Calculated properties

With r2SCAN ΔSCF on r2SCAN+rVV10 geometries, we obtain for a surface Co atom (bonded to H and 9 Co; level with the adsorbate-free surface's top heavy atom; one of 2 alike) beside reacted B2H6 (split into B2H5 (on Co) and H (on Co)) on clean Co(0001) surface (coverage 1.19 per nm²) (remark: its lab check passed, but had no case like this; its calibration, in a metal, may not carry over; other products may be lower; about the mean of a spin-split line) a Co 2p3/2 core-electron binding energy (CEBE) from E$_{F}$ on a scale anchored to one measured line of 778.38 eV.